Computed values

Calculations on HfO2, orthorhombic Pbca, antipolar, V_O site fraction 4.69%, uncompensated (stress-free, Hf32O61 cell) with HSE06 on r2SCAN+rVV10 geometries (remark: not checked against measurements) yield a calculated electronic band gap (counting any defect levels) of 1.90 eV.
With r2SCAN ΔSCF on r2SCAN+rVV10 geometries, we obtain for a Si atom (bonded to 4 C) of gaseous vinyltrimethylsilane (SiMe3(vinyl)) (isolated molecule) a Si 2p3/2 binding energy (referenced to the vacuum level, calibrated to one measured line) of 105.73 eV, a silicon 2p3/2 core-electron binding energy shift (ΔCEBE) from Si bonded to 4 H in gaseous SiH4 of -1.37 eV, a Si 2p3/2 CLS in the initial-state approximation, relative to Si bonded to 4 H in an isolated SiH4 molecule of -0.70 eV and a final-state contribution to the Si 2p3/2 core-level shift relative to Si bonded to 4 H in gas-phase SiH4 of -0.67 eV.
Calculations on the transformation of CH3C(O)OOH plus Si(SiH3)3(OSiH3) into CH3COOH plus Si(SiH3)2(OSiH3)2 under aqueous conditions (undissociated molecules at 1 mol/L in pure water, no explicit solvent) with ωB97M-V/C-PCM//B3LYP-D4 (remark: checked against only a few measurements) yield a ΔG at 25 °C of -520.8 kJ mol⁻¹.
With r2SCAN+rVV10, we obtain for the reaction SiMe2(nOct)(NMe2) → C12H28NSi* + H* (by C-H scission; SiMe2(nOct)(NMe2) = (dimethylamino)dimethyl(octyl)silane) on clean (110) surface of molybdenum (1.54 nm² cell) (remark: crowded by its periodic images) a C–H separation at the saddle point for the bond that breaks of 1.49 angstrom, a lower bound on the saddle-point imaginary frequency of 1064 1/cm and a ΔE_ZPE of the transition state with respect to the isolated reactants of -0.24 eV.
With HSE06, we obtain for a nearest-neighbor Sn_Si–N_i pair in silicon-I (in its lowest form at each charge) a relaxation volume in charge state 0 of 16.2 Å³, a lower bound over defect orientations of the formation energy change per unit tensile biaxial strain in the (001) plane, defect charge 0 of -213 meV/%, a largest (most positive or least negative) strain derivative of the formation energy among defect orientations, (001) biaxial tension, q = 0 of 51 meV/%, a dE_f/dε for uniaxial stress ∥ [110] (ε > 0 in tension, q = 0, min. over orientations) of -106 meV/% and a maximum ∂E_form/∂ε over orientations, uniaxial tension along [110] with lateral relaxation, charge state 0 of 92 meV/%.
Calculations on OH⁻-induced Ge–Ge cleavage of GeH(OH)2-GeH3 in water (cluster model for Ge) (3 further explicit waters, etchant at 1 mol/L, associative path) with ωB97M-V/SMD//B3LYP-D4 (remark: this method missed its lab check) yield an electronic energy ΔE of the prereaction complex referenced to the free reactants of -51.6 kJ mol⁻¹, an E_el(TS1, Ge-O formation) − E_el(separated reactants) of -29.4 kJ mol⁻¹, a ΔE_elec of the first intermediate (adduct) vs. separated reactants of -51.3 kJ mol⁻¹, an electronic energy change from the separated reactants to the second transition state, in which the Ge–Ge bond is cleaved of -6.5 kJ mol⁻¹, a relative electronic energy of the second intermediate (bond cleaved, new group at the center, separated reactants set to zero) of -22.5 kJ mol⁻¹ and a third-step (H transfer) transition-state electronic energy relative to the reactants at infinite separation of 14.0 kJ mol⁻¹.
Calculations on an O atom (bonded to 1 In and 2 Ga at 1.93 to 2.10 Å) in amorphous InGaZnO_x (In/Ga/Zn molar ratio 1/3/2) (defect-free, quenched sample 1) with HSE06 on r2SCAN geometries (remark: such values missed their lab check; a learned potential made the glass) yield a ¹⁷O quadrupole coupling C_Q (eQV_zz/h) of 4.58 MHz.
With DD-PBE0 on HSE06 geometries, we obtain for the point defect Vac_N in wurtzite gallium nitride (P6_3mc, No. 186) (charge +2, spin 1/2, about C3v symmetry, nucleus: Ga with 3 N at 1.89 to 1.90 Å, with the most spin, mean of 3 alike) (remark: this charge is never the stable one) a ⁶⁹Ga quadrupole coupling constant of 83.4 MHz and a local spin population from Voronoi analysis of 0.160 electrons.
Calculations on the gas-phase abstraction reaction of HfI4 with CH3 to give HfI3 and CH3I with transition-state theory with Eckart tunneling on ωB97M-V//ωB97X-D3(BJ) (remark: not checked against measurements; in ωB97M-V at 300 °C it's limited by the products' separation, so only an upper bound; part of the path wasn't followed, so the barrier may be higher; strong spin-orbit coupling is left out) yield a log10 of the high-pressure-limit rate constant (cm³ molecule⁻¹ s⁻¹) at 100 °C of -22.9, a log10 of the high-pressure-limit rate constant (cm³ molecule⁻¹ s⁻¹) at 200 °C of -19.7, a log10 of the high-pressure-limit rate constant (cm³ molecule⁻¹ s⁻¹) at 300 °C of -17.9 and a log10 of the high-pressure-limit rate constant (cm³ molecule⁻¹ s⁻¹) at 400 °C of -16.8.
With rev-vdW-DF2, we obtain for CH2C(N)CHO/Cu(111) a shortest interfacial N–Cu bond, adsorbate N to surface Cu of 1.93 angstrom, a shortest interfacial O–Cu bond, adsorbate O to surface Cu of 2.11 angstrom, a longest C–H bond in the adsorbed species of 1.11 angstrom, a r_max(C–C), adsorbate-internal bonds of 1.48 angstrom, a C–N bond length in the adsorbate of 1.37 angstrom and a C–O bond length in the adsorbate of 1.24 angstrom.
Calculations on H2 adsorbed on a-HfO2 with 6.7 OH groups per nm² after chemisorption of Ru(DMBD)(CO)3 as Ru(DMBD)(CO)2* with loss of CO (1.19 nm² cell) with r2SCAN+rVV10 (remark: not checked against measurements; one patch of a glass that a learned potential made; the precursor's own reaction is doubtful) yield an E_ads of the molecule (negative = bound) of -0.08 eV.
With RPBE on rescaled r2SCAN geometries (VASP), we obtain for silicon replacing silver at the intrinsic stacking fault on the (111) plane in silver (Fm-3m, No. 225) (remark: not checked against measurements) a segregation energy at the site closest to the fault plane (negative = bound) of -0.019 eV.
Calculations on a Ga atom (neighbours O at 1.78, 1.82, 1.89 and 2.00 Å; nearest metal Ga at 2.75 Å; 2.42 Å from the defect) at an O vacancy (charge +1; the missing O was bonded to 2 Ga and 1 Zn; nearest metals Ga at 1.5 Å, Zn at 2.3 Å, Ga at 2.4 Å, Ga at 3.0 Å and Ga at 3.1 Å) in amorphous gallium zinc oxide with an atomic Ga:Zn ratio of 2:1 with HSE06 on r2SCAN geometries (remark: not checked against measurements; a learned potential made the glass; this method's Ga and In couplings were 30 to 70% too small in two measured radicals; the isotropic part lacks core polarization; this form is never the stable one in HSE06) yield an isotropic hyperfine parameter for ⁶⁹Ga of 24.0 MHz, a ⁶⁹Ga hyperfine tensor principal component with the smallest absolute value of 12.9 MHz, an intermediate-magnitude principal component of the gallium-69 hyperfine interaction of 13.0 MHz and a ⁶⁹Ga hyperfine coupling A_zz (largest-magnitude principal value) of 46.1 MHz.
With r2SCAN+rVV10, we obtain for the reaction Ru(tmm)(CO)3 → Ru(tmm)(CO)2* + CO* (Ru(tmm)(CO)3 = tricarbonyl(trimethylenemethane)ruthenium) at a full inhibitor layer of 3-hexyne (bound by hexyne → C6H9* + H*; 2.6 per nm²) on clean (001) surface of C54-TiSi2 (1.57 nm² cell) (remark: not checked against measurements; the slab has a lower form) a reaction energy from the separated reactants to the adsorbed products of 0.19 eV.
With ωB97X-D3(BJ), we obtain for gaseous MoO2Cl(OMe) (name: chloro(methoxo)dioxomolybdenum) a Hirshfeld charge q(Mo) of 0.95 e, a q_Hirshfeld of each terminal O on the central Mo of -0.34 e, a Hirshfeld charge q(Cl) of -0.19 e and a methoxo ligand charge (Hirshfeld) of -0.10 e.
Calculations on C2H2(ads) → 2 CH(ads) on Ir(111) with 3.9 preadsorbed C atoms per nm² (1.03 nm² cell) with r2SCAN+rVV10//rev-vdW-DF2 (remark: not checked against measurements; the search may have missed a lower arrangement of the layer) yield a Δ_rE for separately adsorbed species of -0.22 eV.